trigonal Mg3RuZn8 (space group P3m1, no. 156) / r2SCAN meta-GGA / E_f: -0.15 eV/atom
tetragonal Ba2Bi4Sb (space group I4/mmm, no. 139) / r2SCAN+rVV10 / E_f: -0.58 eV/atom